Mg2MnSnO6 (space group P-1)
functional: r2SCAN+U+rVV10
volumetric mass density: 5.07 g/cm^3
E_hull (compound itself excluded from the hull): 32 meV per atom

indium monofluoride (space group P4/nmm)
functional: r2SCAN
volumetric mass density: 5.58 g/cm^3
E_coh: 3.49 eV/atom
density of states at the Fermi level: 0.018 per eV per atom

CuHgO(SO4) (space group C2/c)
functional: r2SCAN
volumetric mass density: 6.14 g/cm^3
E_coh: 3.69 eV/atom

ZnScN (space group Pbcm)
functional: r2SCAN
volumetric mass density: 5.60 g/cm^3
E_hull (compound itself excluded from the hull): 23 meV per atom
E_coh: 4.86 eV/atom
density of states at the Fermi level: 0.09 per eV per atom

Be2SiSe4 (space group I-4)
functional: r2SCAN+rVV10
volumetric mass density: 4.34 g/cm^3
E_hull (compound itself excluded from the hull): 44 meV per atom
E_coh: 4.05 eV/atom

calcium zirconate (space group R3c)
functional: r2SCAN
volumetric mass density: 4.50 g/cm^3
E_coh: 6.84 eV/atom
expt.: CaZrO3 (perovskite type, Pnma): density = 4.621 g/cm³ (X-ray cell volume)

CuAl2B2 (space group P4/mbm)
functional: PBEsol
volumetric mass density: 4.55 g/cm^3
E_hull (compound itself excluded from the hull): 209 meV per atom
density of states at the Fermi level: 0.21 per eV per atom

clinosafflorite (cobalt diarsenide), NM calculation
functional: r2SCAN+rVV10
volumetric mass density: 7.61 g/cm^3
E_coh: 4.01 eV/atom
expt.: CoAs2 (monoclinic, P21/c): density = 7.2 g/cm³ (298 K)

YMo6Se8 (space group R-3)
functional: r2SCAN
volumetric mass density: 6.97 g/cm^3
E_hull (compound itself excluded from the hull): 13 meV per atom
E_coh: 4.71 eV/atom
density of states at the Fermi level: 0.50 per eV per atom

SrMgFe2 (space group I4/mmm)
functional: r2SCAN
volumetric mass density: 4.16 g/cm^3
E_hull (compound itself excluded from the hull): 759 meV per atom
E_coh: 2.49 eV/atom
density of states at the Fermi level: 0.39 per eV per atom

Cr2NbO6 (space group P2/c)
functional: r2SCAN+U
volumetric mass density: 4.72 g/cm^3
E_hull (compound itself excluded from the hull): 66 meV per atom
density of states at the Fermi level: 0.06 per eV per atom

Y4Si3 (space group I-43d), NM calculation
functional: r2SCAN
volumetric mass density: 4.29 g/cm^3
E_coh: 5.18 eV/atom
density of states at the Fermi level: 0.064 per eV per atom